Simulation summary

InGa5PAs5 (P3m1) by PBEsol → a 4.026 angstrom, c-axis lattice parameter 19.80 angstrom, crystallographic density Dx 5.193 g/cc, average nearest-neighbor distance 2.455 angstrom
Mn₂Fe₃Co₃ (Pmm2, no. 25) by MEAM (force field) → shear modulus (VRH average) 66.49 GPa, Hill-averaged Young's modulus 179.4 GPa, Hill-averaged Poisson ratio 0.349, vL (polycrystal) 5.958 km/s, S-wave velocity of the polycrystalline material 2.866 km/s, θD from elastic constants 423.2 K
ZrHf₂SiO₈ (P2, no. 3) by PBE → crystallographic density Dx 7.476 g/cc, average nearest-neighbor distance 1.915 angstrom, a 4.778 angstrom, unit-cell edge length b 5.545 angstrom, c-axis lattice parameter 5.071 angstrom, interaxial angle β in the conventional cell 92.26 degrees
w-BN (P63mc), +1% uniaxial strain along [0001] by PBE+D3(BJ) → static relative permittivity 6.9; vs expt.: unstrained BN (cubic): static permittivity = 7.1 (polycrystal, 298 K, hot-pressed compact of crystallites, infrared reflectivity oscillator analysis)
SiGe (R-3m, no. 166), ε_biax = -2% in the (0001) plane by HSE06 → calculated band-gap energy 0.83 eV; vs expt.: Si0.5Ge0.5 (alloy, amorphous): optical gap = 1.45 eV (film, hydrogenated a-Si,Ge:H, about 50 at.% Ge, glow discharge, Tauc plot)
trigonal Te (P3121), +2.25% shear strain between [1-100] and [11-20] by PBEsol+D3(BJ) → energy relative to the unstrained structure 1.376 meV atom⁻¹, shear stress 0.652 GPa
Cs₃LuCl₃Br₃ (R3m, no. 160), at a pressure of 1 GPa by PBEsol → electron effective mass 0.39 m0
Mn₂NiAuSb₂ (R3m, no. 160) by RPBE → DOS near EF (about ±0.2 eV) 0.260 states/eV per atom, spin polarization ratio near the Fermi energy 34.86 %, maximum local spin moment 4.024 Bohr magnetons
InGaS3 (R32) by r2SCAN → electron effective mass 0.10 m0
In₄PSb₃ (Pmm2, no. 25) by PBEsol → a 4.493 angstrom, unit-cell edge length b 9.004 angstrom, c-axis lattice parameter 6.349 angstrom, crystallographic density Dx 5.531 g/cc, average nearest-neighbor distance 2.690 angstrom
LiCaSn₂ (F-43m, no. 216) by PBEsol → volume 25.4 Å³ per atom
MnFe₂Ni₃ (P2/m, no. 10) by PBEsol → volume 10.8 Å³ per atom